We ran r2SCAN+rVV10 on tetragonal CdCaCs2P2 in P-4m2 and found that its mean electron mass is 0.27 electron masses.
When tetragonal GaRu2Sc in P4/mmm is calculated with r2SCAN, the mean Bader basin volume (Sc) is 9.7 Å³, the mean Bader basin volume (Ru) is 19.1 Å³ and the mean Bader basin volume (Ga) is 11.9 Å³.
When rhombohedral In3K2RbF12 in R-3m is calculated with r2SCAN, the r2SCAN gap without the coupling is 5.42 eV.
When triclinic C5H16CrN2O4 in P-1 is calculated with HSE06, the calculated band gap is 4.68 eV.
We ran r2SCAN on DyCuW2O8 in P-1 and found that its bulk over shear modulus is 1.97, its longitudinal sound speed is 4.63 km/s, its transverse sound speed is 2.54 km/s, its mean sound speed is 2.84 km/s, its Debye temperature is 361 K and its minimum lattice thermal conductivity is 0.99 W/(m K).
When monoclinic Tm2S3 in P21/m is calculated with r2SCAN, the nearest neighbours (Tm–S) is 2.62 Å.
We ran r2SCAN on the 119Sn Mössbauer spectrum of orthorhombic Sn3NbTi12 in Pmmm and found that its mean isomer shift against CaSnO3 or SnO2 is 1.52 mm/s.
When Yb2IrIn8 in P4/mmm is calculated with r2SCAN, the plasma frequency is 4.13 eV, the rms Fermi velocity is 6.31 ×10⁵ m/s, the resistivity times mean free path is 19.0 ×10⁻¹⁶ Ω m², the lowest plasma frequency is 3.20 eV, the highest plasma frequency is 4.52 eV and the resistivity times mean free path along best axis is 16.1 ×10⁻¹⁶ Ω m².
We ran r2SCAN on tetragonal Fe2BaSe4 in I4/m and found that its shear modulus is 13.4 GPa, its Young's modulus is 34.5 GPa, its Poisson ratio is 0.29, its density is 5.14 g/cm³, its hydrostatic bulk modulus is 27.2 GPa and its universal anisotropy index is 2.5.
We ran r2SCAN+rVV10 on triclinic VTiNaTe4 in P1 and found that its electrons per atom (filled shells, Ti 3d) is 2.8, its band centre from the Fermi level (filled shells, Ti 3d) is -2.37 eV, its electrons per atom (filled shells, V 3d) is 3.8, its band centre from the Fermi level (filled shells, V 3d) is -1.49 eV, its electrons per atom (filled shells, Te 5s) is 1.8 and its band centre from the Fermi level (filled shells, Te 5s) is -11.14 eV.
We ran r2SCAN+rVV10 on C4H10Cl2S2Zn in P21/c and found that its field gradient Vzz (Zn) is 4.77 ×10²¹ V/m², its field gradient's asymmetry (Zn) is 0.58, its quadrupole coupling size (Zn) is 14.1 MHz and its highest NQR line (Zn) is 3.99 MHz.
We ran r2SCAN on orthorhombic AuAgF7 in Pnma and found that its mean Bader basin volume (Ag) is 14.4 Å³, its mean Bader basin volume (Au) is 11.5 Å³ and its mean Bader basin volume (F) is 15.1 Å³.